Simulation summary

| formula | system | functional | remark | deformation energy of the surface [eV] | deformation energy of the adsorbate [eV] | interaction energy of the deformed adsorbate and surface [eV] | nonlocal dispersion term of the adsorption energy [eV] |
|---|---|---|---|---|---|---|---|
| SiMe4 adsorbed on Si(100)-(2×1), with one OH and one H on each dimer, and every OH on the same side of the row | intact molecule, surface coverage 0.85 nm^-2 | r2SCAN+rVV10 | - | 0.03 | 0.01 | -0.43 | -0.25 |
| AlMe2Cl adsorbed on bare C54-TiSi2(001) | intact molecule, surface coverage 0.64 nm^-2 | r2SCAN+rVV10 | the thin slab distorts; the surface is metastable, as it has a lower form; at best metastable, as a reacted form is lower in r2SCAN+rVV10 | 0.31 | 1.19 | -3.70 | -0.41 |